Simulation summary

crystal	space group	method	average nearest-neighbor distance around Sc (CN = 4) [angstrom]
LuSc₃S₃O₄	No. 38	HSE06	2.104